Simulation summary

When an N atom (in C2H6N; bonded to 2 C, and to Si of the surface) of reacted Ta(NMe2)5 (split into C8H24N4Ta (on O) and C2H6N (on Si)) on amorphous SiO<sub>2</sub> after drying, with 1.4 free OH/nm² and exposed, strained Si centers (surface coverage 0.69 nm⁻²) is calculated with r2SCAN ΔSCF on r2SCAN+rVV10 geometries (remark: not checked against measurements; one small patch, and a learned potential made the glass; the surface is metastable, as it has a lower form; other products may be lower), the N 1s core-level shift vs. N bonded to 2 C and Ta in gas-phase Ta(NMe2)5, averaged over 5 such atoms is 1.61 eV, the initial-state N 1s binding energy shift vs. N bonded to 2 C and Ta in gas-phase Ta(NMe2)5, mean of 5 such atoms is 1.49 eV and the core-hole screening contribution to the nitrogen 1s shift relative to N bonded to 2 C and Ta in gaseous Ta(NMe2)5, mean of 5 such atoms is 0.12 eV.
When an N atom (in C8H24N4Ta; bonded to 2 C and Ta, and to Zn of the surface) of the adsorbed product of the step O-H* + Ta(NMe2)5 → O-Ta(NMe2)4* + HNMe2 on hydroxylated (0001) surface of wurtzite ZnO with 5.6 bridging OH groups per nm² (surface coverage 0.92 nm⁻²) is calculated with r2SCAN ΔSCF on r2SCAN+rVV10 geometries (remark: not checked against measurements; the slab has an unscreened polarization field; the product may have lower forms), the N 1s core-level shift vs. N bonded to 2 C and Ta in gas-phase Ta(NMe2)5, averaged over 5 such atoms is -1.96 eV, the initial-state N 1s binding energy shift vs. N bonded to 2 C and Ta in gas-phase Ta(NMe2)5, mean of 5 such atoms is -0.97 eV and the core-hole screening contribution to the nitrogen 1s shift relative to N bonded to 2 C and Ta in gaseous Ta(NMe2)5, mean of 5 such atoms is -0.99 eV.
When an N atom (bonded to 2 C and Ti; one of 2 alike) of intact adsorbed Ti(NMe2)4 on clean GaAs(110) (surface coverage 0.74 nm⁻²) is calculated with r2SCAN ΔSCF on r2SCAN+rVV10 geometries (remark: not checked against measurements), the N 1s XPS chemical shift vs. N bonded to 2 C and Ti in gas-phase Ti[N(CH3)2]4 is 0.46 eV, the initial-state part of the N 1s shift (relative to N bonded to 2 C and Ti in gaseous Ti(NMe2)4) is 2.00 eV and the final-state (screening) part of the N 1s shift (relative to N bonded to 2 C and Ti in gaseous Ti(NMe2)4) is -1.54 eV.
When an N atom (bonded to 3 Si at 1.67 to 1.73 Å; 4.3 Å from the defect's centre; 3.7 Å into the amorphous Si3N4 from the other interface) at interstitial H (charge -1; 4.6 Å into the amorphous Si3N4 from the interface) in a stack of Si<sub>3</sub>N<sub>4</sub>/Si(001) is calculated with r2SCAN ΔSCF on HSE06 geometries (remark: atoms' shifts narrowly missed their lab check; one small model of the interface), the N 1s chemical shift from the average binding energy in the bulk-like region of the amorphous Si<sub>3</sub>N<sub>4</sub> in the absence of the defect is -0.72 eV.
When an N atom (in C8H26HfN4; bonded to H, 2 C and Hf; donating an H bond to O; one of 2 alike) of reacted Hf(NMe2)4 (turned into C8H26HfN4 (with H2 from the slab, on O)) on (3OH + H<sub>2</sub>O)/AlN(0001) with one adsorbate on each top-layer Al (surface coverage 1.00 nm⁻²) is calculated with r2SCAN ΔSCF on r2SCAN+rVV10 geometries (remark: not checked against measurements; the slab has an unscreened polarization field; the surface is metastable, as it has a lower form; other products may be lower), the N 1s BE shift from N attached to 2 C and one Hf in TDMAHf vapor is 2.22 eV, the initial-state contribution to ΔCEBE(N 1s) w.r.t. N bonded to 2 C and Hf in an isolated Hf(NMe2)4 molecule is 2.79 eV and the core-hole screening contribution to the N 1s core-level shift with respect to N bound to 2 C and Hf in gas-phase TDMAH is -0.57 eV.
We ran PBEsol ΔSCF on r2SCAN+rVV10 geometries on an N atom (bonded to 3 C, and to Ti of the surface) of intact adsorbed NEt3 on anatase TiO<sub>2</sub>(001) hydroxylated to 4.7 terminal OH groups/nm² (surface coverage 0.78 nm⁻²) (remark: not checked against measurements; the real surface's full reconstruction is left out; at best metastable, as a reacted form is lower) and found that its core-level N 1s binding-energy shift (relative to N bonded to 3 C in gaseous NEt3) is 0.35 eV.
When an N atom (in C4H12N2Zr; bonded to 2 C and Zr) of the adsorbed product of the step O-H* + O-Zr(NMe2)3* → (O)2Zr(NMe2)2* + HNMe2 (earlier: Zr(NMe2)4 binds at O-H and loses NMe2 as HNMe2) on amorphous InGaZnO4 with 6.9 OH per nm² (coverage 0.86 per nm²) is calculated with r2SCAN ΔSCF on r2SCAN+rVV10 geometries (remark: not checked against measurements; one small patch, and a learned potential made the glass; the surface is metastable, as it has a lower form; the product may have lower forms), the binding-energy shift of the N 1s photoelectron peak relative to the N site bonded to 2 C and Zr in the gas-phase TDMAZ precursor is -0.62 eV, the initial-state N 1s binding-energy shift vs. N bound to 2 C and Zr in Zr(NMe2)4(g) is 0.21 eV and the final-state effect in the N 1s core-level binding energy shift with respect to N coordinated to 2 C and Zr in gas-phase TDMAZ is -0.83 eV.
We ran r2SCAN ΔSCF on r2SCAN+rVV10 geometries on an N atom (bonded to 2 H and C, and to Zr of the surface; donating an H bond to O) of intact adsorbed BuNH2 on hydroxylated (-111) surface of monoclinic ZrO<sub>2</sub> with 4.5 bridging OH groups per nm² (surface coverage 0.75 nm⁻²) (remark: not checked against measurements; a bond of the surface opens) and found that its core-level N 1s binding-energy shift (relative to N bonded to 2 H and C in gaseous BuNH2) is -0.65 eV, its initial-state part of the N 1s shift (relative to N bonded to 2 H and C in gaseous BuNH2) is 1.10 eV and its final-state (screening) part of the N 1s shift (relative to N bonded to 2 H and C in gaseous BuNH2) is -1.75 eV.
We ran r2SCAN ΔSCF on r2SCAN+rVV10 geometries on an N atom (in a molecule with no bond to the surface; bonded to 2 C and Hf; one of 4 alike) of intact adsorbed Hf(NEt2)4 on hydroxylated α-Al<sub>2</sub>O<sub>3</sub>(0001) slab carrying 15.3 bridging OH groups per square nanometer of surface (surface coverage 0.73 nm⁻²) (remark: not checked against measurements) and found that its nitrogen 1s core-electron binding-energy shift relative to N bonded to 2 C and Hf in gaseous Hf(NEt2)4 is -0.65 eV, its initial-state part of the N 1s shift (relative to N bonded to 2 C and Hf in gaseous Hf(NEt2)4) is 0.08 eV and its final-state (screening) part of the N 1s shift (relative to N bonded to 2 C and Hf in gaseous Hf(NEt2)4) is -0.73 eV.